tetragonal strontium titanate, strontium–oxygen divacancy (Va_Sr–Va_O), charge +1, spin 1/2, on the O site with 4 Sr and 2 Ti at a mean 2.49 Å, about C1 symmetry, nucleus: Sr with 11 O at 2.58 to 2.82 Å, 2.58 Å from the atom with the most spin by PBEsol on HSE06 geometries (remark: this charge is never the stable one; some of the distortion may be the host's own; the isotropic part lacks core polarization) => ⁸⁷Sr Fermi contact constant a 3.72 MHz, ⁸⁷Sr anisotropic hyperfine coupling b (A∥ = a + 2b) -0.34 MHz